formula & system & functional & remark & result \\
\hline
amorphous gallium zinc oxide with an atomic Ga:Zn ratio of 2:1 & O atom (bonded to 2 Ga and 1 Zn; to 2 Ga and 2 Zn without the defect; 2.86 Å from the defect) at interstitial H (charge +1; as a hydroxyl; nearest metals Zn at 2.4 Å, Ga at 2.4 Å, Ga at 2.5 Å, Zn at 2.6 Å and Ga at 2.7 Å) & DFT (r2SCAN) & such values missed their lab check; a learned potential made the glass & ¹⁷O quadrupole coupling C_Q (eQV_zz/h) 4.61 MHz; quadrupolar asymmetry parameter ηQ 0.31 \\
amorphous In-Ga-Zn oxide (In:Ga:Zn = 1:3:6) & O atom (bonded to 1 Ga and 2 Zn; 3.08 Å from the defect) at an O vacancy holding one H (charge +1; as H on metal; the missing O was bonded to 1 Ga and 3 Zn; nearest metals Zn at 1.8 Å, Zn at 1.8 Å, Zn at 2.7 Å, Zn at 2.9 Å and Ga at 2.9 Å) & HSE06 on r²SCAN geometries & such values missed their lab check; a learned potential made the glass; includes a lasting rearrangement of the glass & ¹⁷O quadrupole coupling C_Q (eQV_zz/h) 5.35 MHz \\